First-principles data

We ran r2SCAN+rVV10 on a free-standing (101) film of 6 cation layers cut from tetragonal (P42/nmc) ZrO2 (indexed on a 3.6 × 3.6 × 5.2 Å cell, bare) (remark: not checked against measurements; the k-mesh can miss a band edge) and found that its electron affinity (from the bulk band edge, mean of both faces) is 2.98 eV.
When a freestanding (10-10)-oriented film of wurtzite ZnO (P63mc, 6 cation layers thick) (cell: 2×1, cell area: 34 Å², HCl uptake: 2 per face per cell) is calculated with r2SCAN+rVV10 (remark: not checked against measurements; sensitive to the arrangement of H; the k-mesh can miss a band edge), the electron affinity (from the bulk band edge, mean of both faces) is 6.44 eV.
When a freestanding (11-20)-oriented film of wurtzite AlN (P63mc, 10 cation layers thick) (3 H2O(ads) per side per cell, cell area 27 Å²) is calculated with one-shot HSE06 on r2SCAN+rVV10 orbitals and geometries (remark: not checked against measurements; sensitive to the arrangement of H; the k-mesh can miss a band edge), the electron affinity (from the bulk band edge, mean of both faces) is 1.17 eV.
When a free-standing (010) slab of monoclinic (P21/c) HfO2 with 6 cation layers (ε_∥ = +3% (biaxial), no surface passivation) is calculated with HSE06 on r2SCAN+rVV10 geometries (remark: not checked against measurements; the k-mesh can miss a band edge), the electron affinity (from the bulk band edge, mean of both faces) is 3.22 eV.
When a Pca2_1 Hf0.5Zr0.5O2 (011) slab in vacuum (7 cation layers) (adsorbate-free, polar along c, Hf and Zr ordered in alternate layers) is calculated with HSE06 on r2SCAN+rVV10 geometries (remark: not checked against measurements; it may have no barrier to the lower form; only metastable; the k-mesh can miss a band edge), the electron affinity (from the bulk band edge, polarization's positive face) is 0.39 eV and the electron affinity (from the bulk band edge, polarization's negative face) is 2.35 eV.
We ran one-shot HSE06 on r2SCAN+rVV10 orbitals and geometries on a freestanding rutile-type TiO2 (P42/mnm) nanosheet with (001) faces and a thickness of 10 cation layers (cell: 2×2, cell area: 84 Å², H2O uptake: 4 per face per cell) (remark: not checked against measurements; sensitive to the arrangement of H; one-shot gaps come out too wide in this compound; the k-mesh can miss a band edge) and found that its electron affinity (mean of both faces) is 3.31 eV and its calculated band gap (counting any surface states) is 4.1 eV.
We ran one-shot HSE06 on r2SCAN+rVV10 orbitals and geometries on an isolated slab of 8 cation layers cleaved from bulk α-Al2O3 (corundum, R-3c) along the (0001) plane (+2% biaxially strained bare slab, indexed to a 4.8 × 4.8 × 13.0 Å cell) (remark: not checked against measurements; the k-mesh can miss a band edge) and found that its electron affinity (from the bulk band edge, mean of both faces) is 0.27 eV.
We ran r2SCAN+rVV10 on a (001)-oriented freestanding β-Ga2O3 (C2/m) film 6 cation layers thick (indexed with a = 12.2 Å, b = 3.0 Å, c = 5.8 Å, (2×1) slab, each surface with 2 adsorbed H2O per 37 Å²) (remark: not checked against measurements; sensitive to the arrangement of H; the k-mesh can miss a band edge) and found that its electron affinity (from the bulk band edge, mean of both faces) is 4.08 eV.
When a freestanding rutile-type GeO2 (P42/mnm) nanosheet with (101) faces and a thickness of 6 cation layers (nothing adsorbed on either face) is calculated with one-shot HSE06 on r2SCAN+rVV10 orbitals and geometries (remark: not checked against measurements; the k-mesh can miss a band edge), the electron affinity (from the bulk band edge, mean of both faces) is 4.97 eV.
We ran r2SCAN+rVV10 on a freestanding rutile-type SnO2 (P42/mnm) nanosheet with (100) faces and a thickness of 6 cation layers (2×1 cell, with 1 × (O replaced by 2 Cl) on each face per 30 Å² cell) (remark: not checked against measurements; the k-mesh can miss a band edge) and found that its electron affinity (from the bulk band edge, mean of both faces) is 6.95 eV.